DFT results

At the LAK on r2SCAN+rVV10 geometries level, 2H-WSe₂ (space group P63/mmc) with Tc replacing 4.17% of the W atoms (6.7×10²⁰ cm⁻³) (bulk, supercell with neutral dopants, fixed undoped r2SCAN+rVV10 lattice, Wyckoff site symmetry mm2, spin-orbit coupling omitted) (remark: not checked against measurements; another form is close in energy, and other methods may prefer it) shows an average energy above E_V of the second-lowest majority-spin Tc d-derived level in the CB of 2.03 eV, a bottom of the second-lowest majority-spin Tc d level in the conduction band above the valence band edge of 1.85 eV, a top of the next-to-lowest majority-spin-channel Tc d band inside the conduction band, referenced to the VBM of 2.30 eV, a filling fraction of the second-lowest Tc d level in the conduction band for the majority spin of 0.0 % and a Tc site projection of the second-lowest spin-majority Tc d-derived conduction-band state of 36 %.